DFT results

DFT (PBEsol) run on α-cristobalite SiO2(101) with 4.9 single silanols per nm², band of the Si-O stretch of OH bonded to Si (mixed with the bend of OH bonded to Si; motion of the slab's own bonds; 5 modes per cell) at the reacting site before the step O-H* + Hf(OEt)4 → O-Hf(OEt)3* + EtOH, 1.6 nm² cell (remark: not checked against measurements; rough, from few k-points) finished: total in-plane IR intensity per cell (both components added) = 610 km/mol